Simulation summary

Compound; Space group; Theory; Remark; Result; observed
K2Tl3InBr6; C2; LDA; -; calculated Eg (direct) 2.425 eV; -
RbInSnBr6; P312; MACE-MPA-0 (machine-learned potential); without LO-TO splitting; highest optical phonon frequency at Γ 170 cm^-1; -
trigonal Pb5SnS5Se; #156; r2SCAN; doubtful; hole effective mass mh* harmonically averaged over directions 0.132 m0; -
B1 aluminum nitride; -; LC-ωPBE; -; calculated electronic band gap 11.68 eV; AlN (phase not stated): band gap = 6.2 eV (298 K, second group's measurement, ±0.1 eV, optical absorption)